crystal  space group  method  result
monoclinic InSbTe2S  Cm  PET-OMat-S+D3(BJ) (machine-learned potential)  shear modulus (Hill average) 13.70 GPa; Young's modulus (Hill average) 36.25 GPa; highest zone-centre vibration of the computed cell 246.8 cm⁻¹; Poisson's ratio (Hill average) 0.323
monoclinic Sn5S6  C2/m  GGA-PBEsol  shear modulus (Hill average) 12.72 GPa; Young's modulus (Hill average) 32.33 GPa; Poisson's ratio (Hill average) 0.271; longitudinal speed of sound in a polycrystal 2.911 km/s; transverse speed of sound in a polycrystal 1.631 km/s; elastic Debye temperature 185.3 K
Sr6ZrO8  Fm-3m  MACE-MPA-0 (machine-learned potential)  shear modulus (Hill average) 52.29 GPa; Young's modulus (Hill average) 128.5 GPa; elastic constant C11 147.9 GPa; elastic constant C12 44.51 GPa; elastic constant C44 52.66 GPa; Poisson's ratio (Hill average) 0.229
Hf2Zr10AlGaSb4  Imm2  PET-OMAD-S (machine-learned potential)  shear modulus (Hill average) 46.58 GPa; Young's modulus (Hill average) 121.8 GPa; highest zone-centre vibration of the computed cell 406.7 cm⁻¹; energy of mixing from HfZr5GaSb2 and HfZr5AlSb2 in the Amm2 structure -0.195 meV/atom; Poisson's ratio (Hill average) 0.307; longitudinal speed of sound in a polycrystal 4.574 km/s
triclinic Sb4In2SeS7Cl2  P1  PET-OMAD-S (machine-learned potential)  shear modulus (Hill average) 27.92 GPa; Young's modulus (Hill average) 70.53 GPa; highest zone-centre vibration of the computed cell 289.1 cm⁻¹; energy of mixing from Sb2InSe4Cl and Sb2InS4Cl in the C2/m structure 3.749 meV/atom; Poisson's ratio (Hill average) 0.263; longitudinal speed of sound in a polycrystal 4.127 km/s
Ti5Ni4Pd2Al  Imm2  EAM (force field)  shear modulus (Hill average) 32.12 GPa; Young's modulus (Hill average) 88.46 GPa; highest zone-centre vibration of the computed cell 283.8 cm⁻¹; energy of mixing from Ti5Ni6Al and Ti5Pd6Al in the Immm structure 23.16 meV/atom; Poisson's ratio (Hill average) 0.377; longitudinal speed of sound in a polycrystal 4.968 km/s
tetragonal GaPt8  I4/mmm  PET-OMat-S (machine-learned potential)  shear modulus (Hill average) 45.38 GPa; Young's modulus (Hill average) 127.7 GPa; elastic constant C11 306.7 GPa; elastic constant C12 167.8 GPa; elastic constant C13 212.7 GPa; elastic constant C33 257.0 GPa
tetragonal In3AgP2Te2  P-4m2  PET-MAD-S 1.6 (machine-learned potential)  shear modulus (Hill average) 19.39 GPa; Young's modulus (Hill average) 51.71 GPa; elastic constant C11 83.60 GPa; elastic constant C12 26.69 GPa; elastic constant C13 42.95 GPa; elastic constant C33 72.85 GPa
monoclinic Ge3As2Sb  C2/m  PET-OMat-S+D3(BJ) (machine-learned potential)  shear modulus (Hill average) 24.03 GPa; Young's modulus (Hill average) 59.42 GPa; highest zone-centre vibration of the computed cell 272.4 cm⁻¹; Poisson's ratio (Hill average) 0.237
tetragonal WTa2C3  I4/mmm  MACE-MPA-0 (machine-learned potential)  shear modulus (Hill average) 189.7 GPa; Young's modulus (Hill average) 491.4 GPa; elastic constant C11 649.7 GPa; elastic constant C12 326.9 GPa; elastic constant C13 224.4 GPa; elastic constant C33 746.0 GPa
orthorhombic BiInTe  Pnma  GGA-PBEsol  shear modulus (Hill average) 14.03 GPa; Young's modulus (Hill average) 35.38 GPa; Poisson's ratio (Hill average) 0.260
tetragonal ordered Ta0.25Nb0.75Ru  P4/mmm  PET-OMAD-S (machine-learned potential)  shear modulus (Hill average) 65.61 GPa; Young's modulus (Hill average) 179.8 GPa; elastic constant C11 350.0 GPa; elastic constant C12 151.3 GPa; elastic constant C13 191.6 GPa; elastic constant C33 311.8 GPa
trigonal Zn3NiRh2  P-3m1  MACE-MPA-0 (machine-learned potential)  shear modulus (Hill average) 56.92 GPa; Young's modulus (Hill average) 152.4 GPa; elastic constant C11 263.5 GPa; elastic constant C12 116.4 GPa; elastic constant C13 92.97 GPa; elastic constant C33 287.9 GPa
PtNi2Si4  R-3m  PET-OMat-S (machine-learned potential)  shear modulus (Hill average) 58.87 GPa; Young's modulus (Hill average) 157.3 GPa; elastic constant C11 226.6 GPa; elastic constant C12 157.0 GPa; elastic constant C13 81.95 GPa; elastic constant C33 349.8 GPa
hexagonal AlCoTi  P-62m  PET-OMat-S (machine-learned potential)  shear modulus (Hill average) 58.90 GPa; Young's modulus (Hill average) 155.5 GPa; elastic constant C11 214.3 GPa; elastic constant C12 114.0 GPa; elastic constant C13 118.7 GPa; elastic constant C33 170.3 GPa
trigonal PtLaSbO6  P312  GGA-PBEsol  shear modulus (Hill average) 52.02 GPa; Young's modulus (Hill average) 139.6 GPa; elastic constant C11 245.6 GPa; elastic constant C12 139.4 GPa; elastic constant C13 108.2 GPa
rhombohedral BiBr3  R-3  HSE06+D3(BJ)  shear modulus (Hill average) 6.84 GPa; Young's modulus (Hill average) 17.60 GPa; elastic constant C11 26.18 GPa; elastic constant C12 11.57 GPa; elastic constant C13 6.99 GPa; elastic constant C33 21.31 GPa
monoclinic Sc3Sb2Te  C2/m  PET-MAD-S 1.6 (machine-learned potential)  shear modulus (Hill average) 37.38 GPa; Young's modulus (Hill average) 93.65 GPa; Poisson's ratio (Hill average) 0.253; longitudinal speed of sound in a polycrystal 4.547 km/s; transverse speed of sound in a polycrystal 2.616 km/s; elastic Debye temperature 293.4 K
rhombohedral PdNi3FeZr  R3m  PET-OMat-S (machine-learned potential)  shear modulus (Hill average) 73.51 GPa; Young's modulus (Hill average) 190.4 GPa; highest zone-centre vibration of the computed cell 371.6 cm⁻¹; Poisson's ratio (Hill average) 0.295; longitudinal speed of sound in a polycrystal 5.408 km/s; transverse speed of sound in a polycrystal 2.915 km/s
trigonal V2Nb2Ta3N7  P3m1  GGA-PBEsol  shear modulus (Hill average) 243.7 GPa; Young's modulus (Hill average) 592.3 GPa; elastic constant C11 634.8 GPa; elastic constant C12 206.0 GPa; elastic constant C13 150.9 GPa
tetragonal FeV4Ge3  I4/mcm  MACE-MPA-0 (machine-learned potential)  shear modulus (Hill average) 83.33 GPa; Young's modulus (Hill average) 217.1 GPa; elastic constant C11 321.9 GPa; elastic constant C12 118.2 GPa; elastic constant C13 113.3 GPa; elastic constant C33 314.4 GPa
rhombohedral LaHCl2  R3m  PET-OMAD-S+D3(BJ) (machine-learned potential)  shear modulus (Hill average) 23.68 GPa; Young's modulus (Hill average) 59.65 GPa; elastic constant C11 122.0 GPa; elastic constant C12 20.98 GPa; elastic constant C13 6.98 GPa; elastic constant C33 73.22 GPa
trigonal AlSiCN  P3m1  GGA-PBEsol  shear modulus (Hill average) 142.8 GPa; Young's modulus (Hill average) 349.0 GPa; elastic constant C11 440.1 GPa; elastic constant C12 121.4 GPa; elastic constant C13 84.14 GPa; elastic constant C33 429.1 GPa
orthorhombic Ag2CaSiSe4  I222  SevenNet-0 (machine-learned potential)  shear modulus (Hill average) 6.77 GPa; Young's modulus (Hill average) 18.98 GPa; Poisson's ratio (Hill average) 0.402; longitudinal speed of sound in a polycrystal 2.878 km/s; transverse speed of sound in a polycrystal 1.165 km/s; elastic Debye temperature 134.4 K